Calculated properties

- cubic yttrium sesquioxide [Ia-3], Co substituting for Y (CoY), charge -2, spin 1, on the Y site with 6 O at a mean 2.28 Å, about C1 symmetry, nucleus: Y with 6 O at 2.23 to 2.34 Å, 3.28 Å from the atom with the most spin: r2SCAN on HSE06 geometries (remark: hardly checked against measurements for such a metal; the isotropic part lacks core polarization) ⁸⁹Y Fermi contact coupling a_iso 3.00 MHz, Y-89 axial HFCC b (A∥ = a_iso + 2b) 0.19 MHz